Simulation summary

m-zirconium dioxide, Ta–Sr defect pair (TaZr–SrZr), charge 0, spin 1/2, about C1 symmetry, nucleus: Sr with 7 O at 2.33 to 2.47 Å, part of the defect, 2.38 Å from the atom with the most spin by PBEsol on HSE06 geometries (remark: this charge is never the stable one; the isotropic part lacks core polarization) → isotropic ⁸⁷Sr hyperfine coupling a -13.3 MHz, axial ⁸⁷Sr hyperfine coupling b (A∥ = a + 2b) -5.47 MHz